Calculated properties

Q: What does HSEsol give for TiTa2C2 (space group Immm) (remark: without LO-TO splitting)?
A: The highest phonon wavenumber at q = 0 (without LO–TO splitting) is 702 cm⁻¹.

Q: What does HSE06 give for Sr2InTaO6 (space group Fm-3m) (at the lattice parameters of Sr2FeTaO6) (remark: without LO-TO splitting)?
A: The highest phonon wavenumber at q = 0 (without LO–TO splitting) is 994 cm⁻¹.